Tl₂S (thallium sulfide) [#164] by HSE06+D3 => formation energy per atom -0.33 eV atom⁻¹ [experimental value: Tl2S (anti-CdI2 type): formation enthalpy -0.335 eV/atom]
rock-salt AgF [#225] by HSEsol => formation energy per atom -0.99 eV atom⁻¹ [experimental value: formation enthalpy -202.9 kJ/mol (298 K)]
Co-Pt compound Co₅Pt [#189] by DFT (r2SCAN) => formation energy per atom -0.03 eV atom⁻¹
MgCdSnGeP₄ [#82] by hybrid DFT (HSE06) => formation energy per atom -0.27 eV atom⁻¹
AlTiSbO6 [P42nm] by r2SCAN+U => formation energy per atom -2.70 eV atom⁻¹
Mg-Pb compound MgPb₄ [#164] by r2SCAN+rVV10 => formation energy per atom -0.01 eV atom⁻¹
Rb₂TaNbO₆ (rubidium tantalum niobium oxide) [#160] by DFT (r2SCAN) => formation energy per atom -2.76 eV atom⁻¹
NaInSn3Ge2 [P21212] by DFT (r2SCAN) => formation energy per atom -0.06 eV atom⁻¹
RbKSnSi₃As₆ [#15] by DFT (r2SCAN) => formation energy per atom -0.32 eV atom⁻¹
MoBO₃ [#182] by DFT (r2SCAN) => formation energy per atom -2.10 eV atom⁻¹
LiCa₂AlSi₂ (lithium calcium aluminum silicide) [#72] by DFT (PBEsol) => formation energy per atom -0.48 eV atom⁻¹
GeTe₂S₈O₁₈F₆ [#2] by HSE06+D3 => formation energy per atom -1.31 eV atom⁻¹